DFT results

amorphous indium gallium zinc oxide with an atomic ratio of In:Ga:Zn = 3:1:1, In atom (bonded to 6 O; 3.77 Å from the defect) at an O vacancy (charge +2; the missing O was bonded to 2 In and 2 Zn; nearest metals In at 2.2 Å, In at 2.3 Å, Zn at 2.4 Å, Zn at 2.8 Å and Zn at 3.0 Å)
functional: LAK on r2SCAN geometries
remark: such values missed their lab check, which had only other elements; a learned potential made the glass
¹¹⁵In quadrupolar coupling constant C_Q: -243 MHz

a-InGaZnO₄ cooled at a rate of 3 × 10¹² K/s, In atom (bonded to 6 O; 2.77 Å from the defect) at interstitial H (charge -1; as a hydroxyl; nearest metals Zn at 2.2 Å, In at 2.6 Å, Ga at 2.6 Å, In at 2.7 Å and In at 2.8 Å)
functional: HSE06 on r2SCAN geometries
remark: such values missed their lab check, which had only other elements; a learned potential made the glass; metals trap two of the electrons, and in HSE06 such forms are almost never as stable as charge +1; includes a lasting rearrangement of the glass
¹¹⁵In quadrupolar coupling constant C_Q: -145 MHz

amorphous indium gallium zinc oxide with an atomic ratio of In:Ga:Zn = 4:2:3, In atom (bonded to 6 O at 2.08 to 2.34 Å), sample 4, generated by quenching, no defect introduced
functional: LAK on r2SCAN geometries
remark: such values missed their lab check, which had only other elements; a learned potential made the glass; the sign means little, as η is near 1
¹¹⁵In quadrupolar coupling constant C_Q: 198 MHz

non-crystalline In-Ga oxide of metal composition In:Ga = 3:1, In atom (bonded to 5 O; 3.92 Å from the defect) at an O vacancy holding one H (charge +1; as H on metal; the missing O was bonded to 1 In and 2 Ga; nearest metals Ga at 1.7 Å, In at 2.2 Å, Ga at 2.4 Å, Ga at 2.7 Å and Ga at 3.5 Å)
functional: HSE06 on r2SCAN geometries
remark: such values missed their lab check, which had only other elements; a learned potential made the glass
¹¹⁵In quadrupolar coupling constant C_Q: 270 MHz

amorphous indium gallium zinc oxide with an atomic ratio of In:Ga:Zn = 10:1:1, In atom (bonded to 5 O; 3.70 Å from the defect) at interstitial H (charge -1; as a hydroxyl; nearest metals Ga at 2.4 Å, In at 2.8 Å, In at 3.0 Å, In at 3.1 Å and In at 3.1 Å)
functional: HSE06 on r2SCAN geometries
remark: such values missed their lab check, which had only other elements; a learned potential made the glass; metals trap two of the electrons, and in HSE06 such forms are almost never as stable as charge +1; includes a lasting rearrangement of the glass
¹¹⁵In quadrupolar coupling constant C_Q: -170 MHz

non-crystalline In-Zn oxide of metal composition In:Zn = 1:1, In atom (with a share of the trapped electrons; neighbours O at 2.18, 2.23, 2.25 and 2.60 Å; nearest metal In at 3.07 Å; 1.58 Å from the defect) at an O vacancy holding one H (charge -1; as H on metal; the missing O was bonded to 2 In and 1 Zn; nearest metals In at 1.6 Å, In at 1.8 Å, Zn at 2.3 Å, In at 3.2 Å and In at 3.3 Å)
functional: LAK on r2SCAN geometries
remark: such values missed their lab check, which had only other elements; a learned potential made the glass; the structure isn't a minimum in HSE06; it may ionize in a larger cell; metals trap two of the electrons, and in HSE06 such forms are almost never as stable as charge +1
¹¹⁵In quadrupolar coupling constant C_Q: -271 MHz
asymmetry ηQ of the quadrupole coupling tensor: 0.54

amorphous indium gallium zinc oxide with an atomic ratio of In:Ga:Zn = 5:1:3, In atom (bonded to 5 O; 3.51 Å from the defect) at interstitial H (charge -1; as a hydroxyl; nearest metals In at 2.4 Å, In at 2.6 Å, In at 2.6 Å, Ga at 2.7 Å and In at 3.0 Å)
functional: HSE06 on r2SCAN geometries
remark: such values missed their lab check, which had only other elements; a learned potential made the glass; the structure isn't a minimum in HSE06; it may ionize in a larger cell; metals trap two of the electrons, and in HSE06 such forms are almost never as stable as charge +1
¹¹⁵In quadrupolar coupling constant C_Q: -216 MHz

non-crystalline In-Zn oxide of metal composition In:Zn = 5:1, In atom (bonded to 5 O; 2.97 Å from the defect) at interstitial H (charge +1; as a hydroxyl; nearest metals In at 2.6 Å, In at 2.7 Å, In at 2.7 Å, In at 2.8 Å and In at 3.0 Å)
functional: r2SCAN
remark: such values missed their lab check, which had only other elements; a learned potential made the glass
¹¹⁵In quadrupolar coupling constant C_Q: 209 MHz
asymmetry ηQ of the quadrupole coupling tensor: 0.43

amorphous In-Ga oxide (In:Ga = 1:2), In atom (bonded to 6 O; 2.65 Å from the defect) at interstitial H (charge -1; as a hydroxyl; nearest metals In at 2.4 Å, In at 2.7 Å, In at 2.7 Å, In at 2.8 Å and In at 3.0 Å)
functional: LAK on r2SCAN geometries
remark: such values missed their lab check, which had only other elements; a learned potential made the glass; it may ionize in a larger cell; metals trap two of the electrons, and in HSE06 such forms are almost never as stable as charge +1; includes a lasting rearrangement of the glass
¹¹⁵In quadrupolar coupling constant C_Q: -185 MHz

amorphous indium gallium zinc oxide with an atomic ratio of In:Ga:Zn = 2:1:1, In atom (bonded to 6 O; to 5 O without the defect; 3.85 Å from the defect) at interstitial H (charge -1; as H on metal; nearest metals Zn at 1.6 Å, In at 1.8 Å, In at 3.2 Å, In at 3.4 Å and Ga at 3.5 Å)
functional: r2SCAN
remark: such values missed their lab check, which had only other elements; a learned potential made the glass; usually not the lowest form at this charge; includes a lasting rearrangement of the glass
¹¹⁵In quadrupolar coupling constant C_Q: 172 MHz
asymmetry ηQ of the quadrupole coupling tensor: 0.55

amorphous indium gallium zinc oxide with an atomic ratio of In:Ga:Zn = 2:1:2, In atom (bonded to 6 O; 2.67 Å from the defect) at interstitial H (charge +1; as a hydroxyl; nearest metals In at 2.6 Å, In at 2.7 Å, Zn at 2.7 Å, Zn at 2.8 Å and Zn at 3.0 Å)
functional: LAK on r2SCAN geometries
remark: such values missed their lab check, which had only other elements; a learned potential made the glass
¹¹⁵In quadrupolar coupling constant C_Q: 143 MHz

amorphous indium gallium zinc oxide with an atomic ratio of In:Ga:Zn = 2:2:1, In atom (bonded to 5 O at 2.06 to 2.23 Å), sample 3, generated by quenching, no defect introduced
functional: LAK on r2SCAN geometries
remark: such values missed their lab check, which had only other elements; a learned potential made the glass
¹¹⁵In quadrupolar coupling constant C_Q: 162 MHz